DFT results

| Formula | Symmetry | System | Method | Remark | Result |
|---|---|---|---|---|---|
| CH3C(C)OH* dissociation to CH3C(C)O* + H* at the (0001) surface of ruthenium | - | - | RPBE//rev-vdW-DF2 | not checked against measurements | reaction energy with each species adsorbed separately 0.01 eV |
| the aqueous cleavage of the Si-O bond of Si(OSiH3)(CH3)2-OSiH3 (a cluster model of a low-k organosilicate) by HF2⁻ | - | 3 further explicit waters, etchant at 1 mol/L, associative path | PBE0-D3(BJ)/SMD//B3LYP-D4 | this method missed its lab check | Gibbs energy of activation at 25 °C taken as the largest increase from the reactants or any preceding minimum 86.8 kJ mol⁻¹; log10 k (Eyring, per bond, k in s⁻¹, 25 °C, 1 M etchant) -2.4 |
| rutile cell of 8 TiO2 formula units with substitution of 1 La for Ti and 1 F for O | - | lowest arrangement found, stress-free, space group P1, the ideal rutile cell's axes a ≤ b | DFT-LDA | not checked against measurements; the rutile cell is partly reconstructed | a 4.890 Å; lattice constant b 4.921 Å; cell parameter along the c axis 2.946 Å; volume per f.u. 34.97 Å³; max(abs(α − 90°), abs(β − 90°), abs(γ − 90°)) 9.4 degrees |
| Nb3Si2 | P4/mbm | r2SCAN structure | r2SCAN + SOC | - | ρ₀λ product along a (constant mean free path approximation) 11.7 ×10⁻¹⁶ Ω m²; product of bulk resistivity and electron mean free path for current along c, with constant mean free path 19.4 ×10⁻¹⁶ Ω m²; resistivity × mean free path (constant MFP, based on direction-averaged conductivity) 13.5 ×10⁻¹⁶ Ω m² |
| the gas-phase dissociative ionization e⁻ + TeH(OSiMe3) → Te(OSiMe3)⁺ + H + 2 e⁻ | - | - | r2SCAN-D4//ωB97X-D3(BJ) | not checked against measurements | thermochemical threshold at 0 K 10.30 eV |
| perovskite SrTiO3 | - | (001) film clamped to the lattice of LaNiO3, space group I4cm | HSE06 on r2SCAN+rVV10 geometries | not checked against measurements | calculated VBM–CBM gap 3.74 eV |
| hafnium nitride (HfN) | Fm-3m | Co diffusion by exchange with a vacancy, on N's site, paired with a vacancy of N | PBEsol on r2SCAN geometries | not checked against measurements; activation energies built on it missed their lab check | migration barrier in all three dimensions 2.93 eV; E_saddle,max (solute hops) − E_min (solute–vacancy pair) 2.76 eV |
| MoCl5 adsorbed on Si-terminated tetragonal MoSi2(112) | - | - | detailed balance with unit sticking on RPBE//rev-vdW-DF2 | the same calculation in rev-vdW-DF2 missed its lab check on binding energies; some starts fell apart, so it may be short-lived | log10 of the rate constant for desorption in s⁻¹ at 200 °C -1.1; log10 of the rate constant for desorption in s⁻¹ at 300 °C 2.3; log10 of the rate constant for desorption in s⁻¹ at 400 °C 4.6 |
| non-crystalline In–Ga–Zn oxide with [In]:[Ga]:[Zn] = 1:1:2 | - | O atom (bonded to 1 In, 1 Ga and 2 Zn; 2.49 Å from the defect) at interstitial H (charge -1; as a hydroxyl; nearest metals Zn at 2.3 Å, Zn at 2.4 Å, In at 2.5 Å, Ga at 2.6 Å and Ga at 2.8 Å) | HSE06 on r2SCAN geometries | such values missed their lab check; a learned potential made the glass; it may ionize in a larger cell; metals trap two of the electrons, and in HSE06 such forms are almost never as stable as charge +1 | ¹⁷O quadrupolar coupling constant C_Q 2.64 MHz |
| zinc-blende Si0.5Ge0.5 | - | V_{Si}-Sn_{Ge} complex, an ordered alloy, charge -2, atom: Ge with 3 Si at 2.40 to 2.44 Å and 1 Sn at 2.93 Å, 2.2 Å from the defect | PBEsol ΔSCF on r2SCAN geometries | such values missed their lab check; one k-point can split like atoms by about 0.3 eV | Ge 2p core-level binding energy shift from the defect-free crystal -1.02 eV |
| the reaction W(CH3)6* → W(CH3)5* + CH3* on W(110) | - | - | RPBE//rev-vdW-DF2 | - | energy of the activated complex relative to the reactant in the gas phase 0.49 eV |
| substitutional F on the O site in amorphous In-Zn-O (In:Zn = 1:5) | - | at an O site originally bonded to Zn at 1.94 Å, In at 2.09 Å, In at 2.25 Å | HISS | a learned potential made the glass; not checked against measurements; one site in one model; may include the glass's own relaxation; includes a lasting rearrangement of the glass | transition level (+1/-1) below Ec -0.97 eV |
| zinc oxide (ZnO) | - | H_{i}-Cu_{Zn} complex, in its lowest form at each charge | HSE06 hybrid DFT | not checked against measurements | change in defect formation energy at -1.5% volumetric strain under hydrostatic deformation, charge state +1, Fermi level at the VBM 110 meV; change in defect formation energy at +1.5% volumetric strain under hydrostatic deformation, charge state +1, Fermi level at the VBM -110 meV; formation enthalpy change of the defect in charge state +1 with -2% equibiaxial strain in the (001) plane, Fermi energy at the valence-band edge 288 meV; formation enthalpy change of the defect in charge state +1 with +2% equibiaxial strain in the (001) plane, Fermi energy at the valence-band edge -310 meV; strain-induced shift in formation energy for the lowest-energy defect orientation, uniaxial stress along [100], -1% strain, q = +1, EF = E_VBM 58 meV; strain-induced shift in formation energy for the lowest-energy defect orientation, uniaxial stress along [100], +1% strain, q = +1, EF = E_VBM -29 meV |
| clean (100)-oriented TiN surface | - | inhibitor layer of trimethoxy(phenyl)silane (bound by SiPh(OMe)3 → SiC8H11O2* + CH3O*), 1.78 nm² cell, 0.6 molecules per nm² | r2SCAN+rVV10 | - | mean surface-adsorbate Si-N bond length 1.70 Å; mean surface-adsorbate O-Ti bond length 2.30 Å; mean Bader charge of the largest adsorbed fragment of a molecule 0.66 e; Δμz of the cell relative to the uninhibited surface, with z along the outward normal and positive meaning positive end outward 0.36 e Å |
| In-substituted 4H-SiC (P63mc, 2.08% of C atoms replaced, dopant density 1.0×10²¹ cm⁻³) | - | periodic array of neutral dopants, site beside 4 Si (hexagonal), at the undoped r2SCAN lattice, site symmetry 3m, no spin-orbit coupling | HSE06 on r2SCAN geometries | not checked against measurements; another form is close in energy, and other methods may prefer it | calculated mean energy of the second-lowest minority-spin In p level in the gap (above the valence band edge) 2.02 eV; calculated bottom of the second-lowest minority-spin In p level in the gap (above the valence band edge) 1.92 eV; calculated top of the second-lowest minority-spin In p level in the gap (above the valence band edge) 2.10 eV; filling of the second-lowest minority-spin In p level in the gap 50 %; share on In of the second-lowest minority-spin In p level in the gap 31 % |
| monoclinic HfO2 | P21/c | Rh on Hf's site, net spin 1 μB at charge 0 and 0 μB at charge -1 | HISS | such values missed their lab check | Franck–Condon relaxation energy in charge state 0 after a vertical transition from charge state -1 0.86 eV; mean number of phonons emitted (Huang–Rhys factor) on relaxing in charge state 0 from the charge -1 geometry 15; effective vibrational quantum ħΩ at charge 0 along the generalized coordinate Q between charge states 0 and -1 49 meV; Franck–Condon relaxation energy in charge state -1 after a vertical transition from charge state 0 0.89 eV; mean number of phonons emitted (Huang–Rhys factor) on relaxing in charge state -1 from the charge 0 geometry 16; effective vibrational quantum ħΩ at charge -1 along the generalized coordinate Q between charge states 0 and -1 50 meV |
| gas-phase dissociative electron attachment e⁻ + Me2C=CH2 → CH3C(CH2)2⁻ + H | - | parent molecule: isobutene | r2SCAN-D4//ωB97X-D3(BJ) | not checked against measurements | thermochemical threshold at 0 K 3.15 eV |
| S substituting for Cu at the coincidence interface of Al-terminated θ-CuAl2(001) with Ti(0001) | - | one solute atom per 1.08 nm², matched at 3:15 surface cells, rotated by 15°, Ti strained by 0.1% and -3.6% | RPBE | the same calculation in r2SCAN missed its lab check; an idealized interface, with no sites tried inside the Ti; the partner has distorted; the interface was relaxed in a higher electronic state; the conductor would break within itself first | Rice-Wang change in work of separation per solute atom, solute on the Ti fracture surface (negative if embrittling) -1.51 eV |
| OsH⁺ + H + 2e⁻ channel in electron ionization of gaseous OsH2 | - | - | B2GP-PLYP-D3(BJ)//ωB97X-D3(BJ) | not checked against measurements | thermochemical threshold at 0 K 10.95 eV |
| indium nitride (InN) | P6_3mc | Ca replacing In at the I1 fault, (0001) plane,, charge -1 | PBEsol on r2SCAN geometries | not checked against measurements | dopant segregation energy at the site closest to the fault plane, taken from the side of the polar fault with the lower dopant energy, negative values meaning segregation is favored 0.077 eV; dopant segregation energy at the most favorable site near the fault, taken from the side of the polar fault with the lower dopant energy, negative values meaning segregation is favored 0.003 eV |
| gas-phase dissociative ionization e⁻ + ZnH(OiPr) → Zn(OiPr) + H⁺ + 2 e⁻ | - | - | CCSD(T)//ωB97X-D3(BJ) | not checked against measurements | thermochemical threshold at 0 K 17.06 eV |
| AlN(10-10) at zero adsorbate coverage | - | etch step *NH2 + *NH → *N + NH3(g) (NH3 forming from NH2 and a neighbouring NH; once the site has reacted with 3 HF), 0.93 nm² cell | rev-vdW-DF2//r2SCAN+rVV10 | not checked against measurements; other bonds change too; the initial surface may have a lower form | ΔE_rxn (separated products, best site found) 2.50 eV |
| (100)-oriented δ-ZnCl2 surface | - | reaction Zn(N2H4)* + 2 Cl* → Zn vacancy + ZnCl2(N2H4)(g) at a top Zn atom (originally bonded to 4 Cl), 1.82 nm² cell | rev-vdW-DF2//r2SCAN+rVV10 | not checked against measurements | E_des of the etch product 2.11 eV |
| hydroxylated α-Al2O3(0001), with 15.3 bridging OH per nm² | - | surface O atom (bonded to H and 2 Al, and to Hf of the adsorbate; donating 2 H bonds to O; level with the adsorbate-free surface's top heavy atom) beside the adsorbed product of the step O-H* + HfBr4 → O-HfBr3* + HBr, coverage 0.73 per nm² | PBEsol ΔSCF on r2SCAN+rVV10 geometries | its lab check passed, but had no case like this; the product may have lower forms | EB(O 1s) (adsorbate-free surface E_vac = 0, calibrated to one experimental line) 536.26 eV; ΔEB(O 1s) relative to the substrate line 1.92 eV |